the gas-phase dissociative ionization e⁻ + WF2(NH2) → WF2⁺ + NH2 + 2 e⁻ by r2SCAN-D4//ωB97X-D3(BJ) (remark: not checked against measurements; a ground state's spin is unsure) => Eth (thermochemical, 0 K) 12.27 eV
the gas-phase dissociative electron attachment e⁻ + NH → N + H⁻ by ωB97M-V//ωB97X-D3(BJ) (remark: not checked against measurements) => Eth (thermochemical, 0 K) 2.69 eV
gas-phase dissociative electron attachment e⁻ + Hf(NMe2)4 → Hf(NMe2)3 + NMe2⁻ by PBE0-D3(BJ)//ωB97X-D3(BJ) (remark: not checked against measurements) => Eth (thermochemical, 0 K) 3.55 eV
gas-phase dissociative ionization e⁻ + ZnEt2(OMe2) → ZnEt(OMe2)⁺ + C2H5 + 2 e⁻ by PBE0-D3(BJ)//ωB97X-D3(BJ) (remark: not checked against measurements) => Eth (thermochemical, 0 K) 7.91 eV
electron-impact fragmentation of FeI(CO)2 gas into the cation Fe(CO)2⁺ and the atomic anion I⁻ by ωB97M-V//ωB97X-D3(BJ) (remark: not checked against measurements) => Eth (thermochemical, 0 K) 6.39 eV
dissociative electron attachment to gas-phase TiHF yielding F⁻ and TiH by r2SCAN-D4//ωB97X-D3(BJ) (remark: not checked against measurements) => Eth (thermochemical, 0 K) 3.04 eV
dissociative electron attachment to gas-phase HCN yielding CH⁻ + N, parent molecule: hydrogen cyanide by B2GP-PLYP-D3(BJ)//ωB97X-D3(BJ) (remark: not checked against measurements) => Eth (thermochemical, 0 K) 8.41 eV
the gas-phase dissociative ionization e⁻ + HfO(OH)2 → HfO(OH) + OH⁺ + 2 e⁻ by CCSD(T)//ωB97X-D3(BJ) (remark: not checked against measurements) => Eth (thermochemical, 0 K) 18.10 eV
gas-phase dissociative ionization e⁻ + Hf(NMe2)3(OMe) → Hf(NMe2)3⁺ + OCH3 + 2 e⁻ by ωB97M-V//ωB97X-D3(BJ) (remark: not checked against measurements) => Eth (thermochemical, 0 K) 10.53 eV
gas-phase Mo(CO)(PF3)⁺ production via e⁻ + Mo(CO)2(PF3) → Mo(CO)(PF3)⁺ + CO + 2e⁻ by PBE0-D3(BJ)//ωB97X-D3(BJ) (remark: not checked against measurements; a ground state's spin is unsure) => Eth (thermochemical, 0 K) 9.75 eV
the gas-phase ion-pair formation e⁻ + TeH(tBu) → TeH⁻ + tBu⁺ + e⁻ by r2SCAN-D4//ωB97X-D3(BJ) (remark: not checked against measurements) => Eth (thermochemical, 0 K) 6.53 eV
electron-attachment-induced OH loss from gas-phase PO2(OH) giving PO2⁻ by CCSD(T)//ωB97X-D3(BJ) (remark: not checked against measurements) => Eth (thermochemical, 0 K) 1.14 eV
gas-phase dissociative ionization e⁻ + TiCp(NH2)3 → TiCp(NH2)2 + NH2⁺ + 2 e⁻ by r2SCAN-D4//ωB97X-D3(BJ) (remark: not checked against measurements) => Eth (thermochemical, 0 K) 14.32 eV
gas-phase ion-pair formation e⁻ + SiCl3(acac) → SiCl2(acac)⁺ + Cl⁻ + e⁻, acac: acetylacetonato by B2GP-PLYP-D3(BJ)//ωB97X-D3(BJ) (remark: not checked against measurements) => Eth (thermochemical, 0 K) 5.34 eV
gas-phase ion-pair formation e⁻ + SnMe3(CH2tBu) → SnMe2(CH2tBu)⁺ + CH3⁻ + e⁻ by r2SCAN-D4//ωB97X-D3(BJ) (remark: not checked against measurements) => Eth (thermochemical, 0 K) 8.90 eV
gas-phase dissociative ionization e⁻ + SiMe2Ph → SiMePh + CH3⁺ + 2 e⁻ by ωB97M-V//ωB97X-D3(BJ) (remark: not checked against measurements) => Eth (thermochemical, 0 K) 12.29 eV